DFT results

substitutional C on an O site with added F near the amorphous Al2O3/amorphous InGaZnO4 interface, depth in a-InGaZnO4 = 2.8 Å, relative to interface 1 / HISS (remark: one site in one model; shallow levels aren't counted; includes a wider rearrangement of the stack) / stable charge state at the VBM of amorphous InGaZnO4: 4 e / stable charge state at the CBM of amorphous InGaZnO4: 3 e
Fe on Ga's site near the interface of amorphous SiO2 on amorphous InGaZnO4 (model 2), depth in a-InGaZnO4 = 4.1 Å, relative to interface 1 / TASK (remark: one site in one model; shallow levels aren't counted) / stable charge state at the VBM of amorphous InGaZnO4: 1 e / stable charge state at the CBM of amorphous InGaZnO4: 0.00 e